1. α-cristobalite SiO2(101) with 4.9 single silanols per nm², etch step (*CH2)Si(CH3)3 + H2O(g) → *CH3 + Si(CH3)3(OH)(g) (H2O breaking the last Si-C back bond), 1.63 nm² cell: transition-state theory on HSE06-D3(BJ)//r²SCAN+rVV10 with a ωB97M-V cluster correction (remark: r2SCAN+rVV10 missed its lab check on barriers) log10 of the rate of crossing the barrier in s⁻¹ (from the gas at 1 Torr, per free site, 25 °C) -26.4, log10 of the rate of crossing the barrier in s⁻¹ (from the gas at 1 Torr, per free site, 250 °C) -14.7, log10 of the rate of crossing the barrier in s⁻¹ (from the gas at 1 Torr, per free site, 600 °C) -8.4, log10 of the rate constant of crossing the barrier in s⁻¹ (from the adsorbed state, 25 °C) -24.9, log10 of the rate constant of crossing the barrier in s⁻¹ (from the adsorbed state, 250 °C) -9.3, log10 of the rate constant of crossing the barrier in s⁻¹ (from the adsorbed state, 600 °C) -1.0
2. clean InN (11-20), reaction GeH4(g) → GeH3* + H* (dissociative adsorption; GeH3 goes to the N atom and H to the In atom) at two bonded surface atoms (bare In and bare N), 1.40 nm² simulation cell: transition-state theory on HSE06-D3(BJ)//r²SCAN+rVV10 (remark: r2SCAN+rVV10 missed its lab check on barriers) log10 of the rate of crossing the barrier in s⁻¹ (from the gas at 1 Torr, per free site, 400 °C) 2.6, log10 of the rate of crossing the barrier in s⁻¹ (from the gas at 1 Torr, per free site, 550 °C) 2.6, log10 of the rate of crossing the barrier in s⁻¹ (from the gas at 1 Torr, per free site, 700 °C) 2.7, log10 of the rate constant of crossing the barrier in s⁻¹ (from the adsorbed state, 400 °C) 8.1, log10 of the rate constant of crossing the barrier in s⁻¹ (from the adsorbed state, 550 °C) 8.8, log10 of the rate constant of crossing the barrier in s⁻¹ (from the adsorbed state, 700 °C) 9.2
3. hydroxylated hexagonal La2O3(0001) (10.0 OH nm⁻²), reaction O-H* + InMe3 → O-InMe2* + CH4 (first ligand exchange), 1.20 nm² simulation cell: transition-state theory on ωB97M-V//r²SCAN+rVV10 (remark: r2SCAN+rVV10 missed its lab check on barriers) log10 of the rate of crossing the barrier in s⁻¹ (from the gas at 1 Torr, per free site, 400 °C) 4.3, log10 of the rate constant of crossing the barrier in s⁻¹ (from the adsorbed state, 100 °C) 1.6, log10 of the rate constant of crossing the barrier in s⁻¹ (from the adsorbed state, 200 °C) 3.8, log10 of the rate constant of crossing the barrier in s⁻¹ (from the adsorbed state, 300 °C) 5.3, log10 of the rate constant of crossing the barrier in s⁻¹ (from the adsorbed state, 400 °C) 6.3
4. α-Al2O3(0001), hydroxylated, 15.3 bridging OH groups/nm², reaction Fe(CO)5 → Fe(CO)4* + CO (neutral ligand's displacement), 1.37 nm² simulation cell: transition-state theory on RPBE//r²SCAN+rVV10 (remark: not checked against measurements) log10 of the rate of crossing the barrier in s⁻¹ (from the gas at 1 Torr, per free site, 100 °C) -29.4, log10 of the rate of crossing the barrier in s⁻¹ (from the gas at 1 Torr, per free site, 200 °C) -22.8, log10 of the rate of crossing the barrier in s⁻¹ (from the gas at 1 Torr, per free site, 300 °C) -18.5, log10 of the rate of crossing the barrier in s⁻¹ (from the gas at 1 Torr, per free site, 400 °C) -15.4
5. H-terminated Ge(111) with one H per top-layer Ge atom, etch step (*Ge)3GeBr + HF(g) → (*Ge)2GeBrF + *GeH (HF breaking the Ge-Ge back bond), in-plane supercell area: 1.25 nm2: transition-state theory on ωB97M-V//r²SCAN+rVV10 (remark: r2SCAN+rVV10 missed its lab check on barriers) log10 of the rate of crossing the barrier in s⁻¹ (from the gas at 1 Torr, per free site, 25 °C) -33.1, log10 of the rate of crossing the barrier in s⁻¹ (from the gas at 1 Torr, per free site, 250 °C) -17.6, log10 of the rate of crossing the barrier in s⁻¹ (from the gas at 1 Torr, per free site, 600 °C) -9.2, log10 of the rate constant of crossing the barrier in s⁻¹ (from the adsorbed state, 25 °C) -27.6, log10 of the rate constant of crossing the barrier in s⁻¹ (from the adsorbed state, 250 °C) -10.6
6. bare α-MoO3(010), ligand transfer O* + SOF2 → O-SOF* + F*, which hands F to a top Mo atom (originally bonded to 6 O), 1.29 nm² cell: transition-state theory on RPBE//r²SCAN+rVV10 (remark: not checked against measurements; the slab may be too thin) log10 of the rate of crossing the barrier in s⁻¹ (from the gas at 1 Torr, per free site, 150 °C) -25.3, log10 of the rate of crossing the barrier in s⁻¹ (from the gas at 1 Torr, per free site, 250 °C) -20.3, log10 of the rate of crossing the barrier in s⁻¹ (from the gas at 1 Torr, per free site, 350 °C) -16.8
7. F/Si(100)-(2×1) with F-Si-Si-F dimers, etch step (*Si)2(*SiF)SiF + NF3(g) → (*Si)(*SiF)SiF2 + *Si(NF2) (NF3 breaking the Si-Si back bond), lateral cell size: 1.18 nm²: transition-state theory on RPBE//r²SCAN+rVV10 (remark: r2SCAN+rVV10 missed its lab check on barriers; a lower path may exist; other bonds change too) log10 of the rate of crossing the barrier in s⁻¹ (from the gas at 1 Torr, per free site, 25 °C) -11.2, log10 of the rate of crossing the barrier in s⁻¹ (from the gas at 1 Torr, per free site, 250 °C) -5.3, log10 of the rate of crossing the barrier in s⁻¹ (from the gas at 1 Torr, per free site, 600 °C) -2.0
8. WO3(001) (monoclinic phase, bare surface), etch step CCl4(g) → CCl3 (near the surface, with no covalent bond to it) + Cl (on 1 W), where the CCl3 is held as a cation (CCl4 breaking its C-Cl bond), in-plane supercell area: 1.08 nm2: transition-state theory on r²SCAN+rVV10 (remark: not checked against measurements; the saddle may be that of another motion) log10 of the rate of crossing the barrier in s⁻¹ (from the gas at 1 Torr, per free site, 25 °C) -10.3, log10 of the rate of crossing the barrier in s⁻¹ (from the gas at 1 Torr, per free site, 250 °C) -5.0, log10 of the rate of crossing the barrier in s⁻¹ (from the gas at 1 Torr, per free site, 600 °C) -2.1, log10 of the rate constant of crossing the barrier in s⁻¹ (from the adsorbed state, 25 °C) -7.8, log10 of the rate constant of crossing the barrier in s⁻¹ (from the adsorbed state, 250 °C) 1.1, log10 of the rate constant of crossing the barrier in s⁻¹ (from the adsorbed state, 600 °C) 5.8
9. (100) surface of Si0.5Ge0.5 in the 2×1 reconstruction with one H at each end of every dimer, etch step H2O2(g) → H2O (near the surface, with no covalent bond to it) + O (on a further Si and a further Si), with the surface's Si-Si parted (the first reaction of H2O2 near the Si-Ge back bond of (*Ge)2(*GeH)SiH), near the site: one Ge that starts bonded to Si at 2.39, Si at 2.40, Si at 2.44 and Ge at 2.45 Å, 1.22 nm² cell: transition-state theory on HSE06-D3(BJ)//r²SCAN+rVV10 (remark: r2SCAN+rVV10 missed its lab check on barriers; another bond may react more easily; one random arrangement of the alloy) log10 of the rate of crossing the barrier in s⁻¹ (from the gas at 1 Torr, per free site, 25 °C) -12.6, log10 of the rate of crossing the barrier in s⁻¹ (from the gas at 1 Torr, per free site, 250 °C) -6.4, log10 of the rate of crossing the barrier in s⁻¹ (from the gas at 1 Torr, per free site, 600 °C) -2.8, log10 of the rate constant of crossing the barrier in s⁻¹ (from the adsorbed state, 25 °C) -6.8, log10 of the rate constant of crossing the barrier in s⁻¹ (from the adsorbed state, 250 °C) 1.0, log10 of the rate constant of crossing the barrier in s⁻¹ (from the adsorbed state, 600 °C) 5.2
10. otherwise clean InP(111)A-2×2, reaction H2(g) + CH3* → H* + CH4(g) (exchange with a surface group; the molecule's H atom bonds to the surface group's C atom, and the rest of the molecule stays on the surface) at a surface In atom, H adsorbed on a neighbouring P atom, 1.80 nm² slab cell: transition-state theory on rev-vdW-DF2//r²SCAN+rVV10 (remark: not checked against measurements) log10 of the rate of crossing the barrier in s⁻¹ (from the gas at 1 Torr, per free site, 400 °C) -5.9, log10 of the rate of crossing the barrier in s⁻¹ (from the gas at 1 Torr, per free site, 550 °C) -4.2, log10 of the rate of crossing the barrier in s⁻¹ (from the gas at 1 Torr, per free site, 700 °C) -3.1
11. β-Si3N4(0001) with mixed NH2 (6.0 per nm²) and NH (6.0 per nm²) termination, reaction N-SiH2Cl* + H → N-SiH2* + HCl (ligand's removal by a hydrogen atom; following N-H* + SiH2Cl2 → N-SiH2Cl* + HCl; the grafted Si is bonded to one NH of the surface), 1.50 nm² simulation cell: transition-state theory on rev-vdW-DF2//r²SCAN+rVV10 (remark: not checked against measurements; a lower path may exist) log10 of the rate of crossing the barrier in s⁻¹ (from the gas at 1 Torr, per free site, 100 °C) 0.3, log10 of the rate of crossing the barrier in s⁻¹ (from the gas at 1 Torr, per free site, 200 °C) 1.4, log10 of the rate of crossing the barrier in s⁻¹ (from the gas at 1 Torr, per free site, 300 °C) 2.1, log10 of the rate of crossing the barrier in s⁻¹ (from the gas at 1 Torr, per free site, 400 °C) 2.6, log10 of the rate constant of crossing the barrier in s⁻¹ (from the adsorbed state, 100 °C) 5.7, log10 of the rate constant of crossing the barrier in s⁻¹ (from the adsorbed state, 200 °C) 7.2
12. pristine β-Ga2O3(010), etch step *Ga + *OH + HBr(g) → *Ga-Br + H2O(g) (HBr turning OH into H2O; once the site has reacted with 1 HBr), lateral cell size: 1.37 nm²: transition-state theory on RPBE//r²SCAN+rVV10 (remark: not checked against measurements; a barrierless path may exist; the barrier may be largely the molecule's release from another site; the surface is metastable, as it has a lower form) log10 of the rate of crossing the barrier in s⁻¹ (from the gas at 1 Torr, per free site, 25 °C) -3.4, log10 of the rate of crossing the barrier in s⁻¹ (from the gas at 1 Torr, per free site, 250 °C) -0.9, log10 of the rate of crossing the barrier in s⁻¹ (from the gas at 1 Torr, per free site, 600 °C) 0.6